Computed values

[r2SCAN] amorphous mixed oxide of indium, gallium and zinc in the atomic proportions 10:1:1, O atom (neighbours Ga at 2.06 Å (which has 4 O), In at 2.18 Å (5 O), In at 2.18 Å (6 O), In at 2.21 Å (6 O); 3.72 Å from the defect) at an O vacancy holding one H (charge -1; as H on metal; the missing O was bonded to 4 In; nearest metals In at 2.0 Å, In at 2.5 Å, In at 2.5 Å, Ga at 2.7 Å and In at 3.2 Å) (remark: such values missed their lab check; a learned potential made the glass; it may ionize in a larger cell; metals trap two of the electrons, and in HSE06 such forms are almost never as stable as charge +1; includes a lasting rearrangement of the glass): oxygen-17 quadrupolar coupling C_Q = -1.88 MHz, asymmetry parameter η of the electric field gradient tensor = 0.63
[LAK on r2SCAN geometries] amorphous oxide of Ga and Zn in the atomic ratio 2:1, O atom (bonded to 1 Ga and 2 Zn; 2.90 Å from the defect) at interstitial H (charge -1; as a hydroxyl; nearest metals Ga at 2.5 Å, Zn at 2.5 Å, Zn at 2.5 Å, Zn at 2.6 Å and Ga at 2.7 Å) (remark: such values missed their lab check; a learned potential made the glass; metals trap two of the electrons; includes a lasting rearrangement of the glass): oxygen-17 quadrupolar coupling C_Q = 3.87 MHz
[r2SCAN] amorphous oxide of In and Ga in the atomic ratio 3:1, O atom (bonded to 3 In; 3.05 Å from the defect) at an O vacancy (charge +2; the missing O was bonded to 3 In and 1 Ga; nearest metals In at 2.2 Å, Ga at 2.2 Å, In at 2.3 Å, In at 2.5 Å and In at 3.3 Å) (remark: such values missed their lab check; a learned potential made the glass; the structure isn't a minimum in HSE06): oxygen-17 quadrupolar coupling C_Q = 4.10 MHz, asymmetry parameter η of the electric field gradient tensor = 0.83
[LAK on r2SCAN geometries] amorphous Ga-Zn oxide (Ga:Zn = 5:1), O atom (bonded to 2 Ga and 1 Zn; 2.42 Å from the defect) at interstitial H (charge +1; as a hydroxyl; nearest metals Ga at 2.5 Å, Ga at 2.5 Å, Ga at 2.8 Å, Zn at 3.1 Å and Zn at 3.3 Å) (remark: such values missed their lab check; a learned potential made the glass): oxygen-17 quadrupolar coupling C_Q = 5.43 MHz
[r2SCAN] amorphous mixed oxide of indium, gallium and zinc in the atomic proportions 5:1:6, O atom (bonded to 1 In, 1 Ga and 2 Zn; to 1 In, 1 Ga and 1 Zn without the defect; 2.50 Å from the defect) at an O vacancy (charge +2; the missing O was bonded to 4 Zn; nearest metals Zn at 2.0 Å, Zn at 2.1 Å, Zn at 2.1 Å, Zn at 2.3 Å and Ga at 3.3 Å) (remark: such values missed their lab check; a learned potential made the glass): oxygen-17 quadrupolar coupling C_Q = -2.59 MHz, asymmetry parameter η of the electric field gradient tensor = 0.86
[r2SCAN] amorphous oxide of Ga and Zn in the atomic ratio 1:1, O atom (bonded to 1 Ga and 3 Zn; 3.93 Å from the defect) at an O vacancy holding two H (charge +2; as one H on metal and a hydroxyl; the missing O was bonded to 2 Ga and 1 Zn; nearest metals Ga at 1.8 Å, Zn at 2.2 Å, Ga at 2.9 Å, Zn at 3.1 Å and Ga at 3.2 Å) (remark: such values missed their lab check; a learned potential made the glass; the sign means little, as η is near 1): oxygen-17 quadrupolar coupling C_Q = 2.77 MHz, asymmetry parameter η of the electric field gradient tensor = 0.92
[r2SCAN] amorphous mixed oxide of indium, gallium and zinc in the atomic proportions 2:3:1, O atom (bonded to 1 In and 2 Ga at 1.81 to 2.20 Å), undefected host, quenched structure no. 6 (remark: such values missed their lab check; a learned potential made the glass): oxygen-17 quadrupolar coupling C_Q = -3.65 MHz, asymmetry parameter η of the electric field gradient tensor = 0.72
[r2SCAN] amorphous oxide of Ga and Zn in the atomic ratio 1:2, O atom (bonded to 3 Ga; 2.68 Å from the defect) at an O vacancy holding two H (charge 0; as two H on metals; the missing O was bonded to 1 Ga and 3 Zn; nearest metals Zn at 2.0 Å, Ga at 2.2 Å, Zn at 2.3 Å, Zn at 2.3 Å and Ga at 3.3 Å) (remark: such values missed their lab check; a learned potential made the glass): oxygen-17 quadrupolar coupling C_Q = 5.73 MHz, asymmetry parameter η of the electric field gradient tensor = 0.25